Ag1 Cd2 Ce1 (Fm-3m, #225) was studied in HISS, where its net moment equals 0.26 μB/atom.
Within LDA, a neutral B interstitial in TiNi2CuAl2 (Amm2) (24-atom cell) is found to have a density of states within about 0.4 eV of the Fermi level of 0.651 states/eV per atom.
A (100) slab of Al4 In1 Sb5 (I-4m2, #119) (4.4 Å thick film) was studied in HSE06, where its calculated smallest direct gap equals 1.821 eV.
A (110) slab of Au2 In1 Sb1 (P4/mmm, #123) (8.4 Å thick film) was studied in MS-B86bl (remark: doubtful), where its work function equals 4.16 eV.
A (010) slab of Mg1 Pb2 Se5 Sn2 (Imm2, #44) (12.0 Å thick film) was studied in BLYP, where its ionization energy equals 3.97 eV.
A Zn_{Al} center (next to 1 As and 3 P) in Al4 As1 P1 Sb2 (R3m, #160) (1/16 substitution) was studied in PET-OMat-S (machine-learned potential), where its substitution energy equals 0.54 eV.
Within v2-sregTM, a (110) slab of Ag1 In1 Ti1 Zn1 (P4mm, #99) (8.4 Å thick film) is found to have a work function of 4.29 eV.
Br2 Cl4 Tl2 Zr1 (C2/m, #12) was studied in PBEsol, where its mean electron mass equals 1.74 m_e.